When LaYRuPd (space group F-43m) is calculated with MACE-MPA-0 (machine-learned potential), the compression modulus is 83 GPa.

In the lab, InSe (Fm-3m) shows a bulk modulus of 51.2 GPa (rock-salt, high-pressure phase, equation of state extrapolated to zero pressure, powder XRD). When rock-salt InSe is calculated with GAM, the compression modulus is 36 GPa.

We ran SevenNet-l3i5 (machine-learned potential) on tetragonal Mn3Fe4 (space group I4mm, no. 107) and found that its compression modulus is 321 GPa.

We ran rVV10 on HfSn4S2Se8 (space group P3m1) and found that its compression modulus is 35 GPa.